Simulation summary

PtSnSe in Pca21
functional: r2SCAN
rms displacement of Se along the a axis at 298 K: 0.069 angstrom
rms vibrational amplitude of Se in the b direction at 298 K: 0.070 angstrom
rms displacement of Se along c at 298 K: 0.070 angstrom